Calculated properties

Q: What does HSE06 on r2SCAN+rVV10 geometries give for monoclinic (P21/c) Hf0.5Zr0.5O2 with Y on 6.25% of the cation sites and Ta on 6.25% of the cation sites (stress-free, one quasi-random Hf14Zr14Y2Ta2O64 cell) (remark: not checked against measurements)?
A: The calculated electronic band gap (counting any defect levels) is 5.1 eV.

Q: What does HSE06 on r2SCAN+rVV10 geometries give for Ti-doped tetragonal ZrO2 (P42/nmc) with 12.5% of the cation sites substituted (-2% biaxial strain relative to the polar phase's (001) plane, lowest-energy orientation for this phase, one Zr28Ti4O64 SQS cell) (remark: not checked against measurements)?
A: The calculated electronic band gap (counting any defect levels) is 4.8 eV.

Q: What does r2SCAN+rVV10 give for Gd,Sc-codoped t-Hf0.5Zr0.5O2 (P42/nmc) with 6.25% Gd and 6.25% Sc on the cation sublattice and 3.12% of O sites vacant for charge compensation (fully relaxed, single Hf14Zr14Gd2Sc2O62 SQS) (remark: not checked against measurements; 4f levels left out)?
A: The calculated electronic band gap (counting any defect levels) is 4.5 eV.

Task: estimate the HSE06 on r2SCAN+rVV10 geometries result for wurtzite GaN ((0001) film at +1% biaxial strain, lowest unconstrained path found for polarization reversal in 48 formula units).
Answer: calculated electronic band gap (at the transition state) 3.0 eV

Task: estimate the HSE06 on r2SCAN+rVV10 geometries result for Zn and Nb co-doped wurtzite GaN (8.33% and 4.17% of cation sites, respectively) (fully relaxed, single Ga42Zn4Nb2N48 SQS) (remark: this method missed its lab check).
Answer: calculated electronic band gap (counting any defect levels) 3.0 eV

Task: estimate the DFT-LDA result for La/Al co-substituted Sr3Ti2O7 (Ruddlesden-Popper phase, 2 La replacing Sr and 2 Al replacing Ti in 2 f.u.) (lowest arrangement found, stress-free, space group Cmcm) (remark: not checked against measurements).
Answer: calculated electronic band gap 3.0 eV

Task: estimate the HSE06 hybrid DFT result for polar orthorhombic (Pca21) Hf0.5Zr0.5O2 with Sr on 6.25% of the cation sites and compensating vacancies on 3.12% of the O sites (stress-free, one quasi-random Hf15Zr15Sr2O62 cell) (remark: not checked against measurements).
Answer: calculated electronic band gap (counting any defect levels) 5.2 eV

Task: estimate the r2SCAN+rVV10 result for an anatase TiO2 supercell of 16 formula units with 2 Ti replaced by Er and 1 O vacancy (lowest-energy configuration found, zero stress, space group P1) (remark: not checked against measurements; the anatase cell is probably only metastable; 4f levels left out).
Answer: calculated electronic band gap 2.7 eV